DFT results

Q: What does DFT (PBEsol) give for AgSrGe3 in I4mm?
A: The calculated density is 6.413 g/cc, the mean NN distance is 2.742 Å, the length of lattice vector a is 4.530 Å, the c-axis lattice parameter is 10.43 Å and the Ag-site bond length averaged over the 5 nearest neighbours is 2.597 Å.

Q: What does hybrid DFT (HSE06) give for Al4In3As4Sb3 in R3m (remark: doubtful: it includes the strain energy of another functional's geometry)?
A: The ΔEf is -0.36 eV/atom.

Q: What does PBEsol+D3(BJ) give for Cd2Zn2SSeTe2 in Amm2?
A: The calculated lowest direct bandgap is 0.630 eV.

Q: What does DFT (PBEsol) give for Si3C2Ge in C222 (at 9 GPa)?
A: The density of states within about 0.4 eV of the Fermi energy is 0.123 states/eV per atom.

Task: estimate the DFT-LDA result for Ge8S3Se4Te in P4/mmm.
Answer: ΔEf -0.31 eV/atom

Q: What does DD-RSH-CAM give for Tl2TaSCl5 in I4mm?
A: The calculated lowest direct bandgap is 4.357 eV.

Task: estimate the rVV10 result for C6H6N2O2Te in P-1 (-2% biaxial strain parallel to (001)) (remark: doubtful).
Answer: hole conductivity effective mass (directional harmonic mean) 2.114 mₑ

Q: What does PBEsol+DMFT give for NbMoWReSe8 in Pmm2?
A: The calculated bandgap is 0.00 eV.

Q: What does hybrid DFT (HSE06) give for Pd6Pt2Fe in C2/m (remark: doubtful: it includes the strain energy of another functional's geometry)?
A: The ΔEf is -0.22 eV/atom.

Task: estimate the DFT (PBEsol) result for PdPtBi2O8 in P2/m (-1% biaxial strain in the (100) plane).
Answer: length of lattice vector a 4.858 Å, unit-cell parameter b 6.603 Å, c-axis lattice parameter 4.795 Å, calculated density 9.151 g/cc, mean NN distance 2.027 Å and shortest O–neighbor distance in the first coordination shell 1.967 Å

Q: What does MACE-MPA-0+D3(BJ) (machine-learned potential) give for HgZn2S2Te in I-4m2 (external pressure of 1.5 GPa)?
A: The V/N is 23.9 Å³/atom.

Task: estimate the BEEF-vdW result for MnIr5Ti2 in Amm2 (remark: doubtful: it includes the strain energy of another functional's geometry).
Answer: ΔEf -0.60 eV/atom

Q: What does DFT (r2SCAN) give for TiV4C5 in R-3m (+2% (0001) biaxial strain, out-of-plane dimension fixed)?
A: The density of states within about 0.2 eV of the Fermi energy is 0.400 states/eV per atom and the avg. in-plane stress (+ = tension) is 13.93 GPa.

Task: estimate the DD-RSH-CAM result for ordered Al0.25Ga0.75P in P3m1.
Answer: calculated lowest direct bandgap 2.365 eV

Q: What does DFT (PBEsol) give for Ni2CoMgB in P4/mmm?
A: The ΔEf is -0.23 eV/atom.

Task: estimate the PBEsol+SOC result for TiCo4Cu in F-43m.
Answer: density of states within about 0.2 eV of the Fermi energy 1.340 states/eV per atom, maximum spin magnetic moment on a single atom 1.048 Bohr magnetons and largest orbital moment magnitude on any atom 0.065 Bohr magnetons